First-principles data

ωB97M-V//PBE0-D3(BJ) gives the gas-phase reaction Mn(hfac)2 + H2O → Mn(OH)(hfac) + Hhfac (hfac: hexafluoroacetylacetonato) (remark: not checked against measurements) a ΔrH(298 K) of 125.0 kJ mol⁻¹, a Gibbs free energy of reaction at 298 K and 1 bar of 107 kJ mol⁻¹, a Gibbs free energy of reaction at 500 K and 1 bar of 93 kJ mol⁻¹ and a Gibbs free energy of reaction at 700 K and 1 bar of 78 kJ mol⁻¹. r2SCAN-D4//ωB97X-D3(BJ) predicts that the gas-phase abstraction CuCl + H → Cu + HCl (remark: the same calculation in ωB97M-V missed its lab check on transition metals' reaction enthalpies) has a reaction enthalpy ΔH_r (298 K) of -62.5 kJ mol⁻¹. r2SCAN-D4//PBE0-D3(BJ) gives the gas-phase reaction Al(CH3O)I2 → AlHI2 + HCHO (remark: not checked against measurements) a heat of reaction, ΔH, at 298 K of 222.7 kJ mol⁻¹. PBE0-D3(BJ) gives the gas-phase reaction Pt(Me-amd)2 + H2O → Pt(OH)(Me-amd) + HMe-amd (Me-amd: N,N'-dimethylacetamidinato) (remark: not checked against measurements) a ΔrH(298 K) of 151.4 kJ mol⁻¹ and a ΔS of reaction at T = 298 K and p = 1 bar of 44 J/(mol K). ωB97M(2)//PBE0-D3(BJ) predicts that the gas-phase reaction Ta(OtBu)5 + H2S → Ta(OtBu)4(SH) + tBuOH (remark: not checked against measurements) has a ΔrH(298 K) of 14.7 kJ mol⁻¹. r2SCAN-D4//PBE0-D3(BJ) predicts that the gas-phase reaction Ge(OMe)4 + HF → GeF(OMe)3 + MeOH (remark: not checked against measurements) has a ΔrH(298 K) of -28.8 kJ mol⁻¹. ωB97M(2)//PBE0-D3(BJ) predicts that the gas-phase reaction Hf(N(CH3)2)4 → Hf(N(CH3)2)3(CH3N) + CH3 (remark: not checked against measurements) has a heat of reaction, ΔH, at 298 K of 354.6 kJ mol⁻¹. CCSD(T)//ωB97X-D3(BJ) predicts that the abstraction reaction TiCl3 + H → TiCl2 + HCl in the gas phase (remark: the same calculation in ωB97M-V missed its lab check on transition metals' reaction enthalpies) has a reaction enthalpy ΔH_r (298 K) of 7.0 kJ mol⁻¹. CCSD(T)//PBE0-D3(BJ) gives the gas-phase reaction SiCl3N(C(CH3)(NCH(CH3)2))(CH(CH3)2) → CH3CH(CH3)NC(CH3)NC(CH3)CH3 + SiHCl3 (remark: not checked against measurements) a heat of reaction, ΔH, at 298 K of 163.3 kJ mol⁻¹. optB88-vdW//PBE0-D3(BJ) predicts that the gas-phase reaction CH3C(O)CHO → CH3CO + HCO (remark: not checked against measurements) has a heat of reaction, ΔH, at 298 K of 281.5 kJ mol⁻¹. r2SCAN-D4//PBE0-D3(BJ) gives the gas-phase reaction Rh(C5Me5)(chd) + NH3 → Rh(NH2)(chd) + C5Me5H (chd: 1,3-cyclohexadiene) (remark: not checked against measurements) a ΔrH(298 K) of 195.4 kJ mol⁻¹. CCSD(T)//PBE0-D3(BJ) predicts that the gas-phase reaction SiHMe(OEt)2 + NH3 → SiHMe(NH2)(OEt) + EtOH (remark: not checked against measurements) has a ΔrH(298 K) of 50.4 kJ mol⁻¹. r2SCAN-D4//ωB97X-D3(BJ) predicts that the gas-phase protolysis Rh(acac)3 + HCl → Rh(acac)2Cl + Hacac (Hacac: acetylacetone (enol), acac: acetylacetonate) (remark: the same calculation in ωB97M-V missed its lab check on transition metals' reaction enthalpies) has a reaction enthalpy ΔH_r (298 K) of 88.2 kJ mol⁻¹. optB88-vdW//PBE0-D3(BJ) predicts that the gas-phase reaction SiH3Cl → SiH2Cl + H (remark: not checked against measurements) has a heat of reaction, ΔH, at 298 K of 371.8 kJ mol⁻¹. ωB97M-V//PBE0-D3(BJ) gives the gas-phase reaction GeH3(SMe) → GeH2 + MeSH (remark: not checked against measurements) a ΔrH(298 K) of 180.1 kJ mol⁻¹, a Gibbs free energy of reaction at 298 K and 1 bar of 135 kJ mol⁻¹, a Gibbs free energy of reaction at 500 K and 1 bar of 104 kJ mol⁻¹ and a Gibbs free energy of reaction at 700 K and 1 bar of 74 kJ mol⁻¹. ωB97M-V//PBE0-D3(BJ) predicts that the gas-phase reaction Te(OtBu)2 + NH3 → Te(NH2)(OtBu) + tBuOH (remark: not checked against measurements) has a ΔrH(298 K) of 9.5 kJ mol⁻¹, a Gibbs free energy of reaction at 298 K and 1 bar of -3 kJ mol⁻¹, a Gibbs free energy of reaction at 500 K and 1 bar of -13 kJ mol⁻¹ and a Gibbs free energy of reaction at 700 K and 1 bar of -23 kJ mol⁻¹. r2SCAN-D4//PBE0-D3(BJ) gives the gas-phase reaction Al(N(CH3)2)2(EtCp) → AlH(N(CH3)2)(EtCp) + CH3NCH2 (remark: not checked against measurements) a heat of reaction, ΔH, at 298 K of 151.8 kJ mol⁻¹. ωB97M-V//PBE0-D3(BJ) predicts that the gas-phase reaction PH2(OEt) → PH3 + MeCHO (remark: not checked against measurements) has a ΔrH(298 K) of 60.9 kJ mol⁻¹, a Gibbs free energy of reaction at 298 K and 1 bar of 13 kJ mol⁻¹, a Gibbs free energy of reaction at 500 K and 1 bar of -20 kJ mol⁻¹ and a Gibbs free energy of reaction at 700 K and 1 bar of -52 kJ mol⁻¹. CCSD(T)//ωB97X-D3(BJ) gives the ligand-exchange pathway from SiHCl3 + Al(CH3)3 to SiHCl2CH3 + Al(CH3)2Cl in the gas phase (remark: not checked against measurements) a reaction enthalpy ΔH_r (298 K) of -94.7 kJ mol⁻¹. CCSD(T)//PBE0-D3(BJ) predicts that the gas-phase reaction Al(CH3O)(CH3)2 → Al(CH3O) + C2H6 (remark: not checked against measurements) has a heat of reaction, ΔH, at 298 K of 104.0 kJ mol⁻¹. ωB97M-V//PBE0-D3(BJ) predicts that the gas-phase reaction MoHBr4 → MoBr3 + HBr (remark: not checked against measurements) has a ΔrH(298 K) of 32.5 kJ mol⁻¹, a Gibbs free energy of reaction at 298 K and 1 bar of -12 kJ mol⁻¹, a Gibbs free energy of reaction at 500 K and 1 bar of -44 kJ mol⁻¹ and a Gibbs free energy of reaction at 700 K and 1 bar of -75 kJ mol⁻¹. PW6B95-D3(BJ)//ωB97X-D3(BJ) predicts that the gas-phase protolysis InCp + HCOOH → In(HCOO) + CpH has a reaction enthalpy ΔH_r (298 K) of 5.4 kJ mol⁻¹. optB88-vdW//PBE0-D3(BJ) predicts that the gas-phase reaction Al(C2H5)2(acac) → AlH(C2H5)(acac) + C2H4 (acac: acetylacetonate) (remark: not checked against measurements) has a heat of reaction, ΔH, at 298 K of 112.7 kJ mol⁻¹. PBE0-D3(BJ)//ωB97X-D3(BJ) predicts that the ligand-exchange pathway from TiF4 + SiH(CH3)3 to TiHF3 + SiF(CH3)3 in the gas phase (remark: not checked against measurements) has a reaction enthalpy ΔH_r (298 K) of 47.6 kJ mol⁻¹. PW6B95-D3(BJ)//ωB97X-D3(BJ) gives the gas-phase silylation reaction Ga(CH3)3 + Si2H6 → Ga(SiH3)(CH3)2 + SiH3CH3 (remark: not checked against measurements) a reaction enthalpy ΔH_r (298 K) of -22.3 kJ mol⁻¹. RPBE//PBE0-D3(BJ) predicts that the gas-phase reaction CHCCHCHCCH → CHCCHCHCC + H (remark: not checked against measurements) has a heat of reaction, ΔH, at 298 K of 492.8 kJ mol⁻¹. PW6B95-D3(BJ)//ωB97X-D3(BJ) gives WCl6 + SiCl3 → WCl5 + SiCl4 (abstraction, gas phase) (remark: the same calculation in ωB97M-V missed its lab check on transition metals' reaction enthalpies; strong spin-orbit coupling is left out) a reaction enthalpy ΔH_r (298 K) of -229.4 kJ mol⁻¹. PBE0-D3(BJ) predicts that the gas-phase reaction Al(CH3CH(CH2)CH3)2(iPr-amd) → Al(CH3CH(CH3)NC(CH3)NCHCH3)(CH3CH(CH2)CH3)2 + CH3 (iPr-amd: N,N'-diisopropylacetamidinate) (remark: not checked against measurements) has a heat of reaction, ΔH, at 298 K of 307.3 kJ mol⁻¹ and a molar reaction entropy at 298 K, 1 bar of 186 J/(mol K). ωB97M(2)//PBE0-D3(BJ) gives the gas-phase reaction Ta(iBu)Cl4 → TaHCl4 + Me2C=CH2 (remark: not checked against measurements) a ΔrH(298 K) of 107.9 kJ mol⁻¹. rev-vdW-DF2//PBE0-D3(BJ) predicts that the gas-phase reaction TaBr4 → TaBr3 + Br (remark: not checked against measurements; a ground state's spin is unsure) has a heat of reaction, ΔH, at 298 K of 379.6 kJ mol⁻¹. PBE0-D3(BJ)//ωB97X-D3(BJ) predicts that the gas-phase ligand exchange WOCl4 + SiH2Cl2 → WH(O)Cl3 + SiHCl3 (remark: not checked against measurements) has a reaction enthalpy ΔH_r (298 K) of -16.1 kJ mol⁻¹. CCSD(T)//ωB97X-D3(BJ) predicts that the ligand-exchange pathway from MoF6 + Zn(C2H5)2 to Mo(C2H5)F5 + Zn(C2H5)F in the gas phase (remark: not checked against measurements) has a reaction enthalpy ΔH_r (298 K) of -20.3 kJ mol⁻¹.